W2AlNaO8 (C2/c) was studied in r²SCAN shifted to the HSE06 gap, where its direct absorption edge (α = 1 μm⁻¹) equals 6.29 eV, its computed blueshift of the absorption onset from the bandgap equals 0.19 eV, its direct absorption edge (α = 10 μm⁻¹) equals 6.44 eV, its direct absorption coefficient at 589 nm equals 0.00 per μm and its ideal solar cell efficiency η (thickness L = 0.5 μm, direct absorption) equals 0.0 %. SnInCo2O6 (R3) was studied in r²SCAN+U shifted to the HSE06 gap, where its direct absorption edge (α = 1 μm⁻¹) equals 3.53 eV, its computed blueshift of the absorption onset from the bandgap equals 0.31 eV, its direct absorption edge (α = 10 μm⁻¹) equals 3.62 eV, its direct absorption coefficient at 589 nm equals 0.00 per μm and its ideal solar cell efficiency η (thickness L = 0.5 μm, direct absorption) equals 1.1 %. Within r²SCAN shifted to the HSE06 gap, ZnHgO2 (Pna21) is found to have a direct absorption edge (α = 1 μm⁻¹) of 2.93 eV, a computed blueshift of the absorption onset from the bandgap of 0.28 eV, a direct absorption edge (α = 10 μm⁻¹) of 3.48 eV, a direct absorption coefficient at 589 nm of 0.00 per μm and an ideal solar cell efficiency η (thickness L = 0.5 μm, direct absorption) of 4.8 %. Within r²SCAN shifted to the HSE06 gap, Li2GeF6 (P321) is found to have a direct absorption edge (α = 1 μm⁻¹) of 9.28 eV, a computed blueshift of the absorption onset from the bandgap of 0.18 eV, a direct absorption edge (α = 10 μm⁻¹) of 9.60 eV, a direct absorption coefficient at 589 nm of 0.00 per μm and an ideal solar cell efficiency η (thickness L = 0.5 μm, direct absorption) of 0.0 %.